At the DFT (r2SCAN) level, MgPd<sub>2</sub>Ga in P6<sub>3</sub>/mmc shows a formation enthalpy of -0.64 eV atom⁻¹.
At the r²SCAN+rVV10 level, TmSb in Fm-3m shows a formation enthalpy of -1.33 eV atom⁻¹.
According to DFT (r2SCAN), Ba4Mg3Al4O12 in I4/mmm has a mean atomic volume of 20.7 Å³/atom.
At the r²SCAN+rVV10 level, K<sub>47</sub>Mg<sub>8</sub>Hg<sub>2</sub>I<sub>63</sub> in C2 shows a crystal density of 3.24 g cm⁻³, a signed distance to the hull of all other phases (positive above) of 46 meV per atom and an E<sub>coh</sub> per atom of 2.78 eV atom⁻¹.
At the hybrid DFT (HSE06) level, K<sub>2</sub>SbH in P3<sub>1</sub> shows a calculated smallest direct gap of 2.00 eV and a calculated band gap in the presence of spin-orbit coupling of 1.84 eV.
According to derived from a search for surface states (r²SCAN+rVV10), Cu<sub>4</sub>ZrTe<sub>4</sub> in I-42m has a bulk bandgap retention at the surface with a semilocal functional of 95 %.
According to r²SCAN+U, NaYCo<sub>6</sub>F<sub>16</sub> in I422 has a crystal density of 4.69 g cm⁻³ and a signed distance to the hull of all other phases (positive above) of 69 meV per atom.
At the DFT (r2SCAN) level, Sr<sub>3</sub>Al(BO<sub>3</sub>)<sub>3</sub> in R-3 shows a net magnetization of 0.00 μ_B/atom.
At the r²SCAN+rVV10 level, Cs<sub>2</sub>Sn<sub>2</sub>WN<sub>4</sub> in R-3 shows a calculated electronic band gap of 1.54 eV.
According to DFT (r2SCAN), Cu<sub>3</sub>Ti<sub>3</sub>O<sub>8</sub> in P4<sub>3</sub>32 has a crystal density of 5.11 g cm⁻³, a signed distance to the hull of all other phases (positive above) of 75 meV per atom and an E<sub>coh</sub> per atom of 5.74 eV atom⁻¹.
According to DFT (r2SCAN), CsSc4As2Te3 in P-6m2 has a mean atomic volume of 26.9 Å³/atom.
According to DFT-PBEsol, Ni2RhSi6 in Immm has a calculated electronic band gap of 0.00 eV.